Simulation summary

Compound	Symmetry	Method	Lattice parameter a [Å]	Unit-cell parameter b [Å]	Unit cell dimension c [Å]
orthorhombic Ba₂Pd₃Sb₄Y	C222, #21	r²SCAN	6.720	6.728	11.80